First-principles data

Crystal & Symmetry & Functional & Permittivity at 633 nm (ε1) & Permittivity at 633 nm (ε2) \\
\hline
monoclinic Ca$_8$PdSn$_2$ & C2/m & r2SCAN & -0.82 & 15 \\
monoclinic Ho$_7$Au$_2$Te$_2$ & C2/m & r2SCAN & -1.4 & 13 \\
tetragonal Ba$_5$Mg$_4$Zn & P4/mmm & r2SCAN & -1.9 & 13 \\
Sr2RhCu & Amm2 & r2SCAN & -0.50 & 13 \\
rhombohedral Ni$_3$AuP$_8$ & R$\bar{3}$ & r2SCAN & 20 & 25 \\
orthorhombic Sc$_5$TiPd$_6$ & Immm & r2SCAN & -5.6 & 6.5 \\
orthorhombic Rh$_6$AuZn$_5$ & Immm & r2SCAN & -3.4 & 18 \\
rhombohedral Sc$_2$Au$_2$Zn$_{15}$ & R$\bar{3}$m & r2SCAN & -1.1 & 20 \\